Computed values

We ran ωB97M-V//r2SCAN+rVV10 on the reaction SiH2(g) + H* → SiH3* (insertion in a surface bond) at a surface Si atom on H-covered Si(001)-2×1, with one C atom just under the site (in-plane supercell area 2.36 nm²) (remark: not checked against measurements; a structure isn't fully relaxed) and found that its ΔE_rxn from the separated reactants to the product is -2.64 eV.

We ran optB88-vdW//r2SCAN+rVV10 on the reaction HfCp2Cl2 → Hf(C5H5)2Cl* + Cl* (HfCp2Cl2 = dichlorobis(cyclopentadienyl)hafnium) at a full inhibitor layer of acetic acid (bound by AcOH → C2H3O2* + ½ H2; 7.4 per nm²), less one molecule per cell, on pristine W(110) (in-plane cell area 1.48 nm²) (remark: not checked against measurements; a product has no bond to the surface, and might desorb; the inhibitors move aside, over an unknown barrier) and found that its E(adsorbed products) − E(separated reactants) is 0.42 eV.